| Compound | Case | Method | Remark | C_Q(¹¹⁵In) [MHz] |
|---|---|---|---|---|
| low-density a-InGaZnO₄ (ρ = 5.24 g/cm³) | In atom (bonded to 6 O; 3.85 Å from the defect) at an O vacancy holding one H (charge -1; as H on metal; the missing O was bonded to 2 In, 1 Ga and 1 Zn; nearest metals Zn at 1.8 Å, Ga at 1.9 Å, In at 2.0 Å, In at 2.6 Å and In at 3.8 Å) | HSE06 on r²SCAN geometries | such values missed their lab check, which had only other elements; a learned potential made the glass; it may ionize in a larger cell; metals trap two of the electrons, and in HSE06 such forms are almost never as stable as charge +1 | -181 |